Simulation summary

Crystal  Theory  Remark  log10 of the forward rate constant in s⁻¹ at 200 °C  log10 of the forward rate constant in s⁻¹ at 300 °C  log10 of the forward rate constant in s⁻¹ at 400 °C  log10 of the backward rate constant in site⁻¹ s⁻¹ at 300 °C and unit coverages
Al(C2H5)I(a) → Al(C2H5)(a) + I(a) on the Al-terminated (110) face of Al3Ti  harmonic transition-state theory on optB88-vdW//rev-vdW-DF2  the same calculation in rev-vdW-DF2 missed its lab check on barriers  11.7  11.8  11.9  12.6